We ran PBEsol on wurtz-kesterite Ag<sub>2</sub>FeS<sub>4</sub>Si and found that its lattice constant a is 6.344 Å, its lattice constant b is 6.500 Å and its lattice constant c is 9.967 Å.
When K2AuCoO4 [Amm2] is calculated with HSE06, the lattice constant a is 5.716 Å, the lattice constant b is 4.437 Å, the lattice constant c is 11.85 Å, the density is 4.397 g/cm³, the mean distance to the nearest neighbour is 2.058 Å and the shortest distance between two atoms is 1.820 Å.
When zinc at the gallium position (site 2 of 2) in trigonal Ga<sub>3</sub>O<sub>2</sub>Sc<sub>9</sub> [P-3m1] (1 in 6) is calculated with r2SCAN, the lattice constant a is 6.161 Å, the lattice constant c is 7.560 Å, the mean distance from the doped site to its 12 nearest neighbours is 3.084 Å and the change in volume per atom is 0.030 %.
We ran r2SCAN on gold at the niobium position in WC-type niobium mononitride (1 in 27) and found that its lattice constant a is 2.963 Å, its lattice constant c is 2.873 Å, its mean distance from the doped site to its 6 nearest neighbours is 2.430 Å and its change in volume per atom is 0.571 %.
When Ca substituting for La (next to 4 Pd and 8 Si) in La2PdSi3 [Fmmm] (1 in 8) is calculated with r2SCAN, the lattice constant a is 8.321 Å, the lattice constant b is 8.806 Å, the lattice constant c is 14.37 Å, the mean distance from the doped site to its 12 nearest neighbours is 3.253 Å and the change in volume per atom is -0.604 %.
We ran r2SCAN on molybdenum at the iridium position in tetragonal IrV (1 in 16) and found that its lattice constant a is 2.748 Å, its lattice constant c is 3.637 Å, its mean distance from the doped site to its 12 nearest neighbours is 2.758 Å and its change in volume per atom is 0.679 %.
When antimony at the germanium position (site 3 of 3) in monoclinic ordered Sn<sub>0.25</sub>Ge<sub>0.75</sub>Se<sub>0.75</sub>Te<sub>0.25</sub> [Pm] (16.7% Sb) is calculated with r2SCAN+rVV10, the lattice constant a is 4.622 Å, the lattice constant b is 4.002 Å, the lattice constant c is 11.32 Å, the mean distance from the doped site to its 3 nearest neighbours is 2.889 Å and the change in volume per atom is 0.971 %.
When Ge substituting for Al (site 2 of 2) in AgCu15Al4 [P4/mmm] (12.5% Ge) is calculated with r2SCAN (remark: doubtful: the k-mesh, or the interpolation on it, may be too coarse), the lattice constant a is 3.663 Å and the lattice constant c is 18.30 Å.
When orthorhombic PdTi<sub>2</sub> [Fmmm] is calculated with r2SCAN, the lattice constant a is 4.384 Å, the lattice constant b is 4.386 Å, the lattice constant c is 9.938 Å, the density is 7.026 g/cm³, the mean distance to the nearest neighbour is 2.733 Å and the mean distance from Ti to its 14 nearest neighbours is 2.932 Å.
We ran r2SCAN on tetragonal Bi<sub>2</sub>CuY [P4/nmm] and found that its lattice constant a is 4.508 Å, its lattice constant c is 9.711 Å, its density is 9.597 g/cm³, its mean distance to the nearest neighbour is 2.977 Å and its shortest distance between two atoms is 2.746 Å.
When Ca2Rh2Sb [C2/c] is calculated with PBEsol, the lattice constant a is 9.859 Å, the lattice constant b is 5.651 Å, the lattice constant c is 7.885 Å, the density is 6.327 g/cm³, the mean distance to the nearest neighbour is 2.773 Å and the β of the conventional cell is 103.0 °.
When selenium at the phosphorus position (site 1 of 2) in monoclinic La<sub>5</sub>P<sub>4</sub>S [C2/m] (1 in 12) is calculated with r2SCAN, the lattice constant a is 7.390 Å, the lattice constant b is 21.36 Å, the lattice constant c is 4.269 Å, the mean distance from the doped site to its 6 nearest neighbours is 3.098 Å and the change in volume per atom is 0.140 %.
We ran r2SCAN on tetragonal Cr<sub>4</sub>VW<sub>3</sub> [P4/mmm] and found that its lattice constant a is 2.989 Å and its lattice constant c is 11.92 Å.
We ran r2SCAN on tetragonal Ag<sub>2</sub>Au [I4<sub>1</sub>/amd] and found that its lattice constant a is 4.125 Å and its lattice constant c is 24.47 Å.
We ran r2SCAN on monoclinic AsGa<sub>3</sub>InN<sub>3</sub> [Cm] and found that its lattice constant a is 12.72 Å, its lattice constant b is 3.511 Å, its lattice constant c is 5.995 Å, its density is 6.109 g/cm³, its mean distance to the nearest neighbour is 2.058 Å and its β of the conventional cell is 116.4 °.
When In substituting for Si (4-fold site) in Ce2Si7 [Cmmm] (1 in 28) is calculated with r2SCAN, the lattice constant a is 7.118 Å, the lattice constant b is 9.945 Å, the lattice constant c is 4.472 Å, the mean distance from the doped site to its 4 nearest neighbours is 2.710 Å and the change in volume per atom is 1.912 %.
When tetragonal LaMgSn [I4/mmm] is calculated with r2SCAN, the lattice constant a is 4.581 Å, the lattice constant c is 16.58 Å, the density is 5.383 g/cm³, the mean distance to the nearest neighbour is 3.189 Å and the shortest distance between two atoms is 3.138 Å.
When titanium at the copper position in chalcopyrite copper gallium telluride (1 in 8) is calculated with r2SCAN, the lattice constant a is 6.086 Å, the lattice constant c is 12.12 Å, the mean distance from the doped site to its 4 nearest neighbours is 2.731 Å and the change in volume per atom is 2.694 %.
We ran HSE06 on monoclinic GaO<sub>3</sub>Sb [Cm] and found that its lattice constant a is 5.355 Å, its lattice constant b is 5.278 Å, its lattice constant c is 4.691 Å, its density is 6.019 g/cm³, its mean distance to the nearest neighbour is 1.911 Å and its mean distance from Sb to its 5 nearest neighbours is 2.295 Å.
We ran PBEsol on arsenic at the tin position (4-fold site) in orthorhombic ordered SrMg<sub>2</sub>Sn<sub>1.5</sub>Ge<sub>0.5</sub> [C222] (1 in 9) and found that its lattice constant a is 6.647 Å, its lattice constant b is 6.642 Å, its lattice constant c is 11.81 Å, its mean distance from the doped site to its 4 nearest neighbours is 2.657 Å and its change in volume per atom is -1.113 %.
When orthorhombic Ge<sub>3</sub>Sc [Cmcm] is calculated with r2SCAN, the lattice constant a is 3.877 Å, the lattice constant b is 19.92 Å and the lattice constant c is 3.829 Å.
We ran r2SCAN on arsenic at the tellurium position (site 5 of 7) in triclinic Cd<sub>5</sub>HgMgTe<sub>7</sub> [P1] (1 in 14) and found that its lattice constant a is 4.593 Å, its lattice constant b is 10.30 Å, its lattice constant c is 11.26 Å, its mean distance from the doped site to its 4 nearest neighbours is 2.599 Å and its change in volume per atom is -1.713 %.
When hexagonal Al<sub>3</sub>CrLa<sub>2</sub> [P6<sub>3</sub>/mmc] is calculated with r2SCAN, the lattice constant a is 5.842 Å, the lattice constant c is 9.151 Å, the density is 5.043 g/cm³, the mean distance to the nearest neighbour is 3.002 Å and the shortest distance between two atoms is 2.823 Å.
We ran r2SCAN on aluminum at the germanium position (site 2 of 7) in monoclinic Ge<sub>7</sub>SSe<sub>3</sub>Te<sub>3</sub> [Cm] (1 in 28) and found that its lattice constant a is 7.648 Å, its lattice constant b is 4.025 Å, its lattice constant c is 23.16 Å, its mean distance from the doped site to its 6 nearest neighbours is 2.819 Å and its change in volume per atom is -0.900 %.